DFT results

[GGA-PBEsol] GaAlPSb (11-20) surface (R3m), film thickness 6.1 Å: mean nearest-neighbour distance = 2.420 angstrom, slab thickness d between the centres of the outermost atoms = 4.893 angstrom, shortest nearest-neighbor distance = 2.321 angstrom
[DFT-LDA] NiSO (R3m): E_form = -0.56 eV atom⁻¹
[PET-OMat-S (machine-learned potential)] TiCo (P4/mmm) (remark: doubtful: the cell and its end members may not have kept one structure): alloy formation energy referenced to the Fm-3m phases of titanium and cobalt = -428.2 meV per atom
[GGA-PBEsol] L11 NiCu (R-3m), (11-20) surface, 7.4 Å film: mean nearest-neighbour distance = 2.394 angstrom, slab thickness d between the centres of the outermost atoms = 6.138 angstrom, shortest nearest-neighbor distance = 2.337 angstrom